Computed values

Within r2SCAN+rVV10, a free-standing fluorite-type CeO2 (Fm-3m) nanosheet with (111) faces and 6 cation layers (1×2 cell, bare, doped with 1 Zr for Ce per 102 Å² cell, dopants in the second cation layer) (remark: this method missed its lab check) is found to have a segregation energy from the film's middle (negative if favorable) of -0.031 eV per Zr.
a free-standing (100) film of 6 cation layers cut from polar orthorhombic (Pca21) HfO2 (polar axis c, 1×2 cell, bare, doped with 1 Zr for Hf per 51 Å² cell, dopants in the outermost cation layer) was studied in PBEsol on r2SCAN+rVV10 geometries (remark: the same calculation in r2SCAN+rVV10 missed its lab check), where its segregation energy from the film's middle (negative if favorable) equals -0.118 eV per Zr.